First-principles data

Q: What does HSE06-D3(BJ)//r²SCAN+rVV10 give for the reaction [C4H7O2]* + Hf(NMe2)4 → NMe2* + [C4H7O2]Hf(NMe2)3 (Hf(NMe2)4 = tetrakis(dimethylamido)hafnium) at a full inhibitor layer of butanoic acid (bound by nPrCOOH + OH* → C4H7O2* + H2O; 3.4 per nm²) on amorphous SiO2 with 4.1 OH per nm² (1.45 nm² cell) (remark: not checked against measurements; one patch of a glass that a learned potential made; the separated products may be too high; the slab has a lower form)?
A: The overall energy change of reaction from isolated reactants to isolated products is -0.27 eV.

Q: What does r²SCAN+rVV10 give for Hf(NO3)4 adsorbed on native oxide of tungsten, modeled as amorphous WO3 with 4.1 OH per nm² (1.46 nm² cell) (remark: one patch of a glass that a learned potential made)?
A: The shortest hafnium–oxygen distance, from the molecule to the surface is 2.14 Å, the shortest oxygen–hydrogen distance, from the molecule to the surface is 1.74 Å, the shortest nitrogen–hydrogen distance, from the molecule to the surface is 2.37 Å, the maximum Hf-O bond elongation upon adsorption is 5 % and the net charge of the adsorbed molecule by Bader charge analysis is -0.07 e.

Task: estimate the ωB97M-V/SMD//B3LYP-D4 with no outer waters result for the solution-phase equilibrium C4H4O6²⁻ + [Fe(H2O)6]²⁺ ⇌ [Fe(C4H4O6)(H2O)3]⁰ + 3 H2O (solvent: water) (ligand, in any protonation state: L-tartrate) (remark: this method missed its lab check; the method's mean absolute error on like measurements is 8.1 log units).
Answer: log K for binding at 25 °C 10.2 and ΔrG° at 25 °C -58.1 kJ/mol

Q: What does transition-state theory on optB88-vdW//r²SCAN+rVV10 give for (2,4-dimethylpentadienyl)(ethylcyclopentadienyl)ruthenium adsorbed on clean TiN(100) surface (1.16 nm² cell, gas at 10 Pa) (remark: not checked against measurements)?
A: The log10(θ) at adsorption-desorption equilibrium for the intact molecule, 250 °C, reactions ignored is -3.1.

Task: estimate the DFT-PBEsol result for Tl in Im-3m (r2SCAN structure) (remark: the lattice has imaginary phonons at 295 K in one or more functionals).
Answer: ballistic-limit conductance per cross-sectional area, current crossing the (001) plane 0.748 ×10¹⁵ S/m², ballistic-limit conductance per cross-sectional area, current crossing the (110) plane 0.795 ×10¹⁵ S/m² and ballistic-limit conductance per cross-sectional area, current crossing the (111) plane 0.755 ×10¹⁵ S/m²

Task: estimate the CCSD(T)//ωB97X-D3(BJ) result for the gas-phase dissociative ionization e⁻ + Si(NCO)3 → Si(NCO)2 + NCO⁺ + 2 e⁻ (remark: not checked against measurements).
Answer: thermodynamic threshold energy at 0 K 14.91 eV

Task: estimate the ωB97M-V//ωB97X-D3(BJ) result for the gas-phase dissociation MoCpH(CO)3⁺ → MoCp(CO)3⁺ + H (remark: not checked against measurements).
Answer: D(0 K) 2.56 eV

Q: What does PBEsol on HSE06 geometries give for Ga on Zn's site next to a vacancy of Zn in InGaZnO4 in P2/m (Ga and Zn ordered in rows, charge 0, spin 1/2, about Cs symmetry, nucleus: In with 6 O at 2.13 to 2.24 Å, 2.22 Å from the atom with the most spin, mean of 2 alike) (remark: this charge is never the stable one)?
A: The ¹¹⁵In nuclear quadrupole coupling constant is 187 MHz and the local spin population from Voronoi analysis is -0.004 electrons.

Task: estimate the PBE0-D3(BJ)/SMD//B3LYP-D4 result for the H2SO4-induced splitting of the Si–N bond in a water-solvated silicon nitride cluster (Si(NH2)2F-NHSiH3) (3 further explicit waters, etchant at 1 mol/L, its parts already together, associative path) (remark: this method missed its lab check).
Answer: ΔG of adduct intermediate IM4 with respect to the separate reactants at 25 °C -66.4 kJ/mol, ΔG of the fifth intermediate (adduct) vs. separated reactants at 25 °C -79.9 kJ/mol, Gibbs energy of the sixth transition state relative to the separated reactants (3 H transfers, 25 °C) -61.0 kJ/mol, Gibbs free energy of intermediate 6 (adduct) relative to the separated reactants at 25 °C -113.6 kJ/mol, Gibbs energy of the seventh transition state relative to the separated reactants (Si-N breaks, 25 °C) -76.1 kJ/mol and Gibbs free energy change from the separated reactants to the product complex at 25 °C -100.4 kJ/mol

Q: What does harmonic transition-state theory on optB88-vdW//rev-vdW-DF2 give for the reaction (EtCp)* + O* → cyclo[C(CHCH3)CHCHCHCH]* + OH* on Ni(111) (remark: the same calculation in rev-vdW-DF2 missed its lab check on barriers; the barrier may be too low, as DFT didn't follow the whole path)?
A: The log10 k_fwd (s⁻¹ per site, unit coverages) at 200 °C is 3.9, the log10 k_fwd (s⁻¹ per site, unit coverages) at 300 °C is 5.4, the log10 k_fwd (s⁻¹ per site, unit coverages) at 400 °C is 6.6 and the log₁₀(k_−1/s⁻¹), reverse step, per site with θ = 1 for each reacting adsorbate, T = 300 °C is 4.7.

Q: What does DFT-r2SCAN give for an O atom (bonded to 2 In and 1 Zn; 2.90 Å from the defect) at an O vacancy holding two H (charge +2; as one H on metal and a hydroxyl; the missing O was bonded to 1 In, 1 Ga and 2 Zn; nearest metals Ga at 1.8 Å, Zn at 2.1 Å, In at 2.5 Å, Zn at 2.9 Å and Zn at 3.5 Å) in amorphous indium gallium zinc oxide with an atomic ratio of In:Ga:Zn = 4:2:3 (remark: such values missed their lab check; a learned potential made the glass)?
A: The ¹⁷O quadrupolar coupling constant C_Q is 4.35 MHz and the EFG asymmetry parameter η is 0.54.

Q: What does DFT-HSE06 give for the (H_i–H_i) defect complex in BN in No. 216 (in its lowest form at each charge) (remark: not checked against measurements)?
A: The algebraically smallest eigenvalue of Pij, the elastic dipole tensor, in the 0 charge state (positive if the crystal expands) is 12.7 eV, the median of the three elastic dipole tensor eigenvalues for the defect with charge 0 (positive when the crystal tends to expand) is 12.7 eV and the maximum eigenvalue of the elastic dipole tensor Pij for q = 0 (positive = expansive) is 31.3 eV.